Calculated properties

beta-MoSi2 (0001) surface, 11.0 Å thick film by r2SCAN → surface energy σ 2.1 J m-2
Fe2Si (10-10) surface [P-3m1], 6.8 Å thick film by SevenNet-0 (machine-learned potential) → surface energy σ 1.8 J m-2
FeCo (010) surface [Cmmm], 11.9 Å thick film by LDA (remark: doubtful: it includes the strain energy of another functional's geometry) → surface energy σ 2.9 J m-2
In3La (111) surface [Pm-3m], 8.3 Å thick film by PBE → surface energy σ 0.7 J m-2
OsRb2Br6 (111) surface [Fm-3m], 6.0 Å thick film by r2SCAN (remark: doubtful: it includes the strain energy of another functional's geometry) → surface energy σ 0.1 J m-2
ZnPd2 (010) surface [Pnma], 6.3 Å thick film by revPBE (remark: doubtful: it includes the strain energy of another functional's geometry) → surface energy σ 1.2 J m-2
hcp Ag (0001) surface [P63/mmc], 14.4 Å thick film by SevenNet-0 (machine-learned potential) → surface energy σ 0.7 J m-2; vs measured: Ag (Fm-3m): mean surface energy = 1.14 J/m²
TiPdGe [P-62m], (10-10) surface, 7.6 Å film by PBE (remark: doubtful: it includes the strain energy of another functional's geometry) → surface energy σ 1.5 J m-2
InSc2N3 (10-10) surface [P-3m1], 11.1 Å thick film by RPBE (remark: doubtful: it includes the strain energy of another functional's geometry) → surface energy σ 2.6 J m-2
CuPt-ordered AlGaAs2 (11-20) surface, 4.0 Å thick film by PET-OMat-S (machine-learned potential) → surface energy σ 0.5 J m-2
Cu2GeSe3 [Cc], (010) surface, 5.9 Å film by PET-MAD-S 1.6 (machine-learned potential) → surface energy σ 0.4 J m-2
PtNiGe2 [Pmn21], (100) surface, 7.1 Å film by PBEsol (remark: doubtful: it includes the strain energy of another functional's geometry) → surface energy σ 1.5 J m-2
pyrite-type ZnSe2 (110) surface, 6.7 Å thick film by PET-OMat-S (machine-learned potential) → surface energy σ 0.3 J m-2
SnGeTe2 (11-20) surface [R3m], 8.6 Å thick film by SevenNet-l3i5 (machine-learned potential) → surface energy σ 0.2 J m-2
rock-salt BiSc (001) surface, 9.0 Å thick film by PBEsol → surface energy σ 0.6 J m-2
Al2PAs (110) surface [Pmn21], 6.8 Å thick film by PBEsol → surface energy σ 0.8 J m-2